Computed values

Task: estimate the DFT-r2SCAN result for N2 O6 Zn1 (space group R-3).
Answer: strongest infrared line wavenumber 1370 cm⁻¹, maximum IR mode intensity 2910 km/mol, total IR intensity 5211 km/mol and highest polar LO phonon frequency 1485 cm⁻¹

Q: What does r2SCAN+U and HSE06 give for Co1 Mg1 Mn1 O4 (space group P2/m)?
A: The strongest infrared line wavenumber is 414 cm⁻¹, the maximum IR mode intensity is 2332 km/mol, the total IR intensity is 4742 km/mol and the highest polar LO phonon frequency is 704 cm⁻¹.

Q: What does DFT-r2SCAN give for Al1 O4 P1 (space group P2_1)?
A: The strongest infrared line wavenumber is 1107 cm⁻¹, the maximum IR mode intensity is 1048 km/mol, the total IR intensity is 4523 km/mol and the highest polar LO phonon frequency is 1282 cm⁻¹.

Q: What does DFT-r2SCAN give for Bi2 O2 S1 (space group Pnnm)?
A: The strongest infrared line wavenumber is 47 cm⁻¹, the maximum IR mode intensity is 1693 km/mol, the total IR intensity is 7063 km/mol and the highest polar LO phonon frequency is 544 cm⁻¹.

Q: What does r2SCAN+rVV10 and r2SCAN give for Ba3BiN (space group P63/mmc)?
A: The strongest infrared line wavenumber is 329 cm⁻¹, the maximum IR mode intensity is 2606 km/mol, the total IR intensity is 5072 km/mol and the highest polar LO phonon frequency is 386 cm⁻¹.

Task: estimate the DFT-r2SCAN result for Ba1 F1 N1 Sr1 (space group R3m).
Answer: strongest infrared line wavenumber 236 cm⁻¹, maximum IR mode intensity 1918 km/mol, total IR intensity 2906 km/mol and highest polar LO phonon frequency 481 cm⁻¹

Task: estimate the DFT-r2SCAN result for YAM (Y4Al2O9).
Answer: strongest infrared line wavenumber 339 cm⁻¹, maximum IR mode intensity 1000 km/mol, total IR intensity 11531 km/mol and highest polar LO phonon frequency 916 cm⁻¹

Q: What does DFT-r2SCAN give for B1 K1 Mg1 O3 (space group P2_13)?
A: The strongest infrared line wavenumber is 1334 cm⁻¹, the maximum IR mode intensity is 1645 km/mol, the total IR intensity is 2939 km/mol and the highest polar LO phonon frequency is 1392 cm⁻¹.